zinc vanadium nitride (ZnV4N3) (space group P-6m2) by r2SCAN meta-GGA -> density 6.51 g/cc, decomposition energy ΔEd (compound minus competing phases) 97 meV per atom, atomisation energy per atom 5.31 eV atom⁻¹, Fermi-level density of states 0.28 per eV per atom